DFT results

gas-phase reaction InF3(SMe2) → InF3 + Me2S by a collision-limit estimate on ωB97M(2)//PBE0-D3(BJ) (remark: not checked against measurements) → log10 of the upper-bound first-order rate constant (s⁻¹) in the high-pressure limit at 200 °C 3.4, log10 of the upper-bound first-order rate constant (s⁻¹) in the high-pressure limit at 300 °C 5.8, log10 of the upper-bound first-order rate constant (s⁻¹) in the high-pressure limit at 400 °C 7.5